DFT results

formula & case & theory & remark & ¹⁷O C_Q [MHz] & η (EFG) \\
\hline
amorphous mixed oxide of indium, gallium and zinc in the atomic proportions 2:1:1 & O atom (bonded to 1 In and 2 Ga; 3.93 Å from the defect) at an O vacancy (charge 0; the missing O was bonded to 1 In, 1 Ga and 1 Zn; nearest metals Ga at 1.5 Å, In at 1.9 Å, Zn at 2.5 Å, Ga at 3.4 Å and Zn at 3.5 Å) & DFT (r2SCAN) & such values missed their lab check; a learned potential made the glass & 5.08 & 0.21 \\